When In₈S (I4/mmm) is calculated with DFT (r2SCAN), the net moment is 0.00 μB per atom.
When Mg₆SiO₈ (Fm-3m) is calculated with hybrid DFT (HSE06), the net moment is 0.00 μB per atom.
When Fe₅Ga₃Ge₂ (Cmcm) is calculated with DFT (r2SCAN), the net moment is 0.00 μB per atom.
When BaZn₇O₈ (P3m1) is calculated with hybrid DFT (HSE06), the net moment is 0.00 μB per atom.
We ran DFT (r2SCAN) on PbZr₂O₂ (I4/mmm) (remark: the magnetic order is undecided) and found that its net moment is 0.00 μB per atom.
When Ba₃Ga₃As (Imm2) is calculated with DFT (r2SCAN), the net moment is 0.00 μB per atom.
When Ba₂Zn₂Sb₃ (C2/m) is calculated with r2SCAN+rVV10, the net moment is 0.00 μB per atom.
When Y10Sn3Te3 (P-62m) is calculated with r2SCAN+rVV10, the net moment is 0.18 μB per atom.